a-InGaZnO4 (cooling rate 270 K/ps), In atom (bonded to 4 O; 3.60 Å from the defect) at an O vacancy holding two H (charge 0; as two H on metals; the missing O was bonded to 2 Ga and 1 Zn; nearest metals Zn at 1.8 Å, Ga at 2.0 Å, Ga at 2.2 Å, In at 3.6 Å and Zn at 3.7 Å)
functional: LAK on r2SCAN geometries
remark: such values missed their lab check, which had only other elements; a learned potential made the glass; includes a lasting rearrangement of the glass
¹¹⁵In quadrupole coupling C_Q (eQV_zz/h): 175 MHz